First-principles data

Compound & Space group & Functional & Result \\
\hline
Li$_2$CoCl$_4$ & #227 & GGA-PBEsol & frontier d-band width W 0.70 eV; t$_{max}$ (frontier d bands) 0.067 eV; spread of the on-site energies of the frontier d orbitals 0.31 eV \\
Ca$_2$Pd$_9$B$_5$ & #156 & GGA-PBE & ρ$_{calc}$ 7.41 g cm⁻³; energy relative to competing phases 107 meV/atom; crystal binding energy relative to isolated atoms 4.64 eV per atom; density of states at the Fermi level 0.50 per eV per atom \\
MgWO4 & F-43m & GGA-PBE & magnetic moment 0.00 μB/atom \\
Mg$_3$Fe$_2$O$_4$(OH)$_4$ & #164 & r2SCAN+rVV10 & V/N 9.8 Å³ per atom \\